| compound | symmetry | system | experiment | functional | remark | m_e* [m_e] |
|---|---|---|---|---|---|---|
| ordered Ga0.125Al0.875N | Cm, #8 | at 7.5 GPa | - | PBEsol | - | 0.31 |
| SnSi6Ge7 | R3, #146 | +1.6% biaxial strain in the (0001) plane, other dimensions held | - | GFN1-xTB (tight binding) | - | 0.34 |
| zinc-blende GaN | F-43m | - | electron mass = 0.15 m_e (zincblende) | PBE | - | 0.13 |
| ZrSi2O6 | C222 | +1.5% biaxial strain in the (001) plane | - | PBE | - | 0.66 |
| ScGaO3 | R3c, #161 | - | - | mBJ | - | 0.68 |
| MnSbS3 | R-3 | -1.6% biaxial strain in the (0001) plane | - | r2SCAN+rVV10 | - | 0.93 |
| YLaBr3Cl3 | P-6, #174 | +1.5% biaxial strain in the (0001) plane | - | r²SCAN | - | 2.38 |
| ordered WS0.25Te1.75 | Pm, #6 | - | - | rev-vdW-DF2 | - | 0.51 |
| CdLi2SiTe4 | I-4, #82 | - | - | PW91 | - | 0.60 |
| gamma-magnesium orthogermanate | - | +2% biaxial strain in the (110) plane | - | PBEsol | - | 0.31 |
| Na2GeO3 | Cmc21 | - | - | PBEsol | - | 0.42 |
| Al2TaVO8 | P2 | - | - | r2SCAN+rVV10 | - | 3.19 |
| Y6ScGaN8 | P2/m | - | - | r²SCAN | doubtful | 0.24 |
| sodium carbonate | C2/m, #12 | +1% uniaxial strain along [001] | - | mBJ | - | 3.36 |
| cesium sodium yttrium fluoride | Fm-3m, #225 | - | - | r²SCAN | - | 0.46 |
| Zn2Sn2S3Se | P3m1, #156 | - | - | PBEsol | - | 0.47 |
| CdPbSe2 | Cm, #8 | - | - | PBEsol | - | 0.20 |
| NbSe2Br2 | C2/m | +3.6% biaxial strain in the (001) plane, other dimensions held | - | PBE+D3(BJ) | - | 0.61 |
| Pb2HfTiO6 | R3m | +1.5% biaxial strain in the (11-20) plane | - | GLLB-SC | - | 1.35 |
| gallium arsenide | - | +4.5% shear strain between [110] and [001] | unstrained GaAs (F-43m): electron mass = 0.0665 m_e (Gamma valley) | r²SCAN | - | 0.05 |
| PbSnBr6 | P312 | - | - | r2SCAN+D3(BJ) | - | 0.79 |
| Ge2ZrTiO6 | P4/mmm, #123 | - | - | PBEsol | - | 0.26 |
| AlGaIn2N4 | Cm, #8 | - | - | PBE | - | 0.10 |
| Rb3As5O9 | P31m | - | - | PBE | - | 0.65 |
| B4N3P | Pmm2, #25 | - | - | PBE+D4 | - | 0.32 |
| ordered Cd0.75Zn0.25Se | P3m1, #156 | +3% shear strain between [11-20] and [1-100] | - | PBE | - | 0.06 |
| Al3In4ScN8 | Pm, #6 | on the lattice of ScGa4Al3N8 | - | r²SCAN | - | 0.28 |
| Cd3PbTe4 | R3m, #160 | - | - | PBE | - | 0.16 |
| Sn2ZnMgO6 | R3, #146 | +0.75% biaxial strain in the (0001) plane | - | PBE | - | 0.23 |
| cadmium aluminate | Imma, #74 | - | - | PBEsol | - | 0.29 |
| AlGaB2N4 | Cm, #8 | -1% biaxial strain in the (100) plane | - | r²SCAN | - | 0.79 |
| ordered Zr0.5Hf0.5O2 | I-4m2, #119 | +3% biaxial strain in the (001) plane | - | r²SCAN | - | 0.63 |